Computed values

According to GGA-PBEsol, neutral antisite In on the Sc sublattice (10-fold site) in tetragonal In2OSc4 (#139) (35-atom cell, from the pure elements) has an E_f of 1.00 eV.
At the GGA-PBEsol level, orthorhombic Au2EuGe2SrZn4 (#38) shows a B_0 of 79 GPa.
According to GGA-PBEsol, a substitutional Se impurity at the Te site (3-fold site) in triclinic HKTe (#1) (25% Se) has a cell parameter a of 5.591 Å, a b-axis lattice constant of 5.476 Å, a c of 5.968 Å and an average nearest-neighbor distance at the 3-coordinate dopant site of 2.910 Å.
At the HSE level, monoclinic MgPb4Se5 (#12) shows a cell parameter a of 14.20 Å, a b-axis lattice constant of 4.261 Å, a c of 10.51 Å, a calculated density of 7.502 g/cm³, a mean distance to the closest neighbouring atom of 2.901 Å and an interaxial angle β in the conventional cell of 119.7 °.
At the PBEsol+DMFT level, monoclinic Ni5OS7 (#8) shows a largest persistent d-electron local moment in the paramagnet of 0.141 μ_B, a maximum equal-time d-shell moment of 1.111 μ_B and a quasiparticle mass renormalization of 1.183.
According to vdW-DF-cx, a sheet of monoclinic Se4SnZr (#10) (1 layer) has a work function φ of 6.07 eV.
According to PET-OMat-S (machine-learned potential), cubic MnZn4Zr (#216) has a Voigt–Reuss–Hill shear modulus of 47.49 GPa, a polycrystalline Young's modulus (Hill) of 119.2 GPa, a c11 of 137.2 GPa, a c12 of 53.33 GPa, a c44 of 51.60 GPa and a ν_VRH of 0.256.
According to HSE, the (100) surface of CdZn2SeTe2 (I-4m2) (8.6 Å film) has a calculated E_gap of 2.17 eV.
According to r2SCAN+D3(BJ), a sheet of trigonal CNb2SSe (#156) (1 layer) has a calculated E_gap of 0.00 eV.
According to PET-OMat-S (machine-learned potential), orthorhombic NiPd2Pt3Si4 (#38) has an E_f of -0.49 eV per atom.
At the GGA-PBEsol level, tetragonal Ba2CaMg3 (#123) shows a cell parameter a of 4.138 Å and a c of 12.63 Å.
According to HSE, a neutral Cr interstitial in orthorhombic AlCrSe3 (#36) (30-atom cell, from the pure elements) (remark: doubtful: it includes the strain energy of another functional's geometry) has an E_f of 0.41 eV.
At the r2SCAN+D3(BJ)-ATM+SOC level, the hexagonal La6RhSn2 (10-10) surface (#189) (14.7 Å film) shows a work function φ of 2.48 eV.
At the rev-vdW-DF2 level, neutral antisite Pd on the Ca sublattice (16-fold site) in monoclinic Ag2Ca3Pd7 (#12) (36-atom cell, from the pure elements) (remark: doubtful: it includes the strain energy of another functional's geometry) shows an E_f of 2.35 eV.
According to r²SCAN, the tetragonal CTiV (110) surface (#109) (4.3 Å film) has a work function φ of 4.04 eV.
According to r2SCAN+D3(BJ), neutral antisite Si on the In sublattice in trigonal Ca3CuIn3Si2 (#157) (27-atom cell) has a mean density of states in a window of roughly ±0.4 eV centred on E_F of 0.259 states/eV per atom.